Calculated properties

Ag3ScF2Cl4 (space group I4/mmm); DFT (r2SCAN); density 3.240 g/cm³; mean distance to the nearest neighbour 2.325 Å; lattice constant a 8.345 Å; lattice constant c 8.072 Å; mean distance from the Ag site to its first shell of neighbours 2.503 Å